DFT results

## Si at the Σ9 (221)[1-10] symmetric tilt grain boundary in bcc Mo, substituting for Mo, 3.36 solute atoms per nm²
PBEsol + Landauer transport results
remark: the same calculation in r2SCAN missed its lab check on pure metals' clean boundaries; may not be converged
solute-induced increase in specific grain boundary resistance: 0.186 fΩ m²
area-specific resistance: 1.03 fΩ m²
mean electron reflection probability: 56.1 %
G/A (Landauer): 0.5438 ×10¹⁵ S/m²